{"formula": "La6BiSbSe6", "sg": "Cm", "xc": "r²SCAN", "hole effective mass (harmonic mean over directions) [m_0]": 0.441}